DFT results

r2SCAN-D4//ωB97X-D3(BJ) run on gas-phase dissociative electron attachment e⁻ + ZnMe(hfac) → Zn(hfac) + CH3⁻, hfac: hexafluoroacetylacetonato (remark: not checked against measurements) finished: thermochemical reaction threshold ΔE(0 K) = 3.08 eV
PBE0-D3(BJ)//ωB97X-D3(BJ) run on Cl⁺ fragment ion production via e⁻ + InCl₂(PH₃) → InCl(PH₃) + Cl⁺ + 2e⁻ in the gas phase (remark: not checked against measurements) finished: thermochemical reaction threshold ΔE(0 K) = 15.15 eV
ωB97M-V//ωB97X-D3(BJ) run on the gas-phase dissociative electron attachment e⁻ + SnMe(OMe)2 → SnMe(OMe)⁻ + OCH3 (remark: not checked against measurements) finished: thermochemical reaction threshold ΔE(0 K) = 1.10 eV
B2GP-PLYP-D3(BJ)//ωB97X-D3(BJ) run on the gas-phase dissociative ionization e⁻ + PH(tBu) → P(tBu)⁺ (rearranged) + H + 2 e⁻ (remark: not checked against measurements) finished: thermochemical reaction threshold ΔE(0 K) = 10.33 eV
ωB97M-V//ωB97X-D3(BJ) run on gas-phase dissociative ionization e⁻ + SiH3(hfac) → SiH3 + hfac⁺ (rearranged) + 2 e⁻, hfac: hexafluoroacetylacetonato (remark: not checked against measurements) finished: thermochemical reaction threshold ΔE(0 K) = 14.16 eV
B2GP-PLYP-D3(BJ)//ωB97X-D3(BJ) run on dissociative electron capture by gaseous SiHFI₂ to give SiFI₂⁻ and atomic hydrogen (remark: not checked against measurements) finished: thermochemical reaction threshold ΔE(0 K) = 0.59 eV
PBE0-D3(BJ)//ωB97X-D3(BJ) run on gas-phase dissociative ionization e⁻ + InCl2(OPh) → InCl2 + OPh⁺ + 2 e⁻ (remark: not checked against measurements) finished: thermochemical reaction threshold ΔE(0 K) = 10.77 eV
B2GP-PLYP-D3(BJ)//ωB97X-D3(BJ) run on gas-phase dissociative ionization e⁻ + ZnCpMe → ZnCp⁺ + CH3 + 2 e⁻ (remark: not checked against measurements) finished: thermochemical reaction threshold ΔE(0 K) = 10.51 eV
ωB97M-V//ωB97X-D3(BJ) run on gas-phase EI fragmentation MnF₂ + e⁻ → [MnF]⁺ + F + 2e⁻ (remark: not checked against measurements) finished: thermochemical reaction threshold ΔE(0 K) = 13.51 eV
PBE0-D3(BJ)//ωB97X-D3(BJ) run on dissociative electron capture by gaseous PtI₃ to give PtI₂⁻ and atomic iodine (remark: not checked against measurements; includes a large, rough spin-orbit shift) finished: thermochemical reaction threshold ΔE(0 K) = -2.02 eV
PBE0-D3(BJ)//ωB97X-D3(BJ) run on gas-phase dissociative electron attachment e⁻ + SiMe2(SiH3) → SiMe(SiH3) + CH3⁻ (remark: not checked against measurements) finished: thermochemical reaction threshold ΔE(0 K) = 3.07 eV
ωB97M-V//ωB97X-D3(BJ) run on gas-phase dissociative electron attachment e⁻ + MeCp → C5H4 (SMILES [C]1C=CC=C1) + CH3⁻, parent molecule: methylcyclopentadienyl radical (remark: not checked against measurements) finished: thermochemical reaction threshold ΔE(0 K) = 4.49 eV
CCSD(T)//ωB97X-D3(BJ) run on gas-phase ion-pair dissociation e⁻ + ZrOI₂ → ZrOI⁺ + I⁻ + e⁻ (remark: not checked against measurements) finished: thermochemical reaction threshold ΔE(0 K) = 7.72 eV
r2SCAN-D4//ωB97X-D3(BJ) run on gas-phase dissociative electron attachment e⁻ + InEt2Cl → InEt2 + Cl⁻ (remark: not checked against measurements) finished: thermochemical reaction threshold ΔE(0 K) = 0.74 eV
r2SCAN-D4//ωB97X-D3(BJ) run on gas-phase dissociative electron attachment e⁻ + RhCp(C2H4)(CO) → RhCp(CO)⁻ + C2H4 (remark: not checked against measurements) finished: thermochemical reaction threshold ΔE(0 K) = 0.53 eV
r2SCAN-D4//ωB97X-D3(BJ) run on the gas-phase dissociative electron attachment e⁻ + BCl3(AsH3) → BCl3⁻ + AsH3 (remark: not checked against measurements) finished: thermochemical reaction threshold ΔE(0 K) = -0.72 eV